Computed values

Ni3Pt4Ta2 [C2/m, #12], (001) surface plane, 22.6 Å thick layer by HSE (remark: doubtful: it includes the strain energy of another functional's geometry) -> surface energy per unit area 2.5 J m⁻²
Al2Ga3InAs2Sb4 [P1, #1] by GGA-PBEsol -> ΔEf -0.2 eV atom⁻¹
GeSb2Te4 [R3m], Ru substituting for Sb (site 2 of 2), 1 in 8 by r²SCAN+rVV10 (remark: doubtful) -> M_tot per cell 0.281 Bohr magnetons, highest spin moment of any atom 0.062 Bohr magnetons
Cu7SrO12 [Im-3, #204] by PBEsol+DMFT -> largest lasting magnetic moment of any d shell in the paramagnetic regime 0.131 Bohr magnetons, largest instantaneous d-shell magnetic moment 0.981 Bohr magnetons
Sc8C3NS3 [R-3m, #166], substitutional indium impurity at the scandium site (6-fold site), substitution level 1/16 by r²SCAN -> DOS within ~0.4 eV of EF 0.300 states/eV per atom
Sr2MgIn2 [P4/mbm], (100) surface, 11.9 Å film by HSE (remark: doubtful: it includes the strain energy of another functional's geometry) -> surface energy per unit area 0.6 J m⁻²
InGaAl2Sb4 [P-42m] by rev-vdW-DF2 -> DOS within ~0.4 eV of EF 0.420 states/eV per atom
AuAsTe [Pnma], neutral Te vacancy, 24-atom cell by GGA-PBEsol -> DOS within ~0.4 eV of EF 0.360 states/eV per atom
ordered Ba0.25Sr0.75S [P4/mmm, #123] by PET-MAD-S 1.6+D3(BJ) (machine-learned potential) -> ΔEf -2.6 eV atom⁻¹
ZrGe2O6, (10-11) slab, film thickness ~12 Å, plane indexed on the ordered lattice by SOGGA -> ionisation energy 7.0 eV
CuIn5 [I4/mcm] by PET-OMat-S (machine-learned potential) -> C44 7.38 GPa, isotropic Poisson ratio (VRH) 0.393, polycrystalline P-wave velocity 2.638 km/s, aggregate shear-wave velocity VS 1.108 km/s, Debye temperature ΘD from the average sound velocity 128.3 K
SnPtCa [P31m, #157] by HSE -> DOS within ~0.4 eV of EF 0.360 states/eV per atom
Au2Pd2Lu [C2/m, #12] by r²SCAN -> avg. distance from Pd to its 12 NNs 2.913 Å, avg. distance from Au to its 12 NNs 2.919 Å
KAlS2 [C2] by HSE -> calculated largest eigenvalue gap in the neighborhood of the Fermi level 4.382 eV, calculated energy separation between the highest filled and lowest empty states 4.382 eV
half-Heusler SnPtMn [F-43m, #216] by GGA-PBEsol -> net spin moment 1.2 μB/atom [measured: saturation moment per atom = 1.17 μB (ground state)]
Zr2Hf2O [P4/mmm, #123], neutral hafnium vacancy defect (12-fold site), 40-atom simulation cell by GGA-PBEsol -> DOS within ~0.4 eV of EF 0.839 states/eV per atom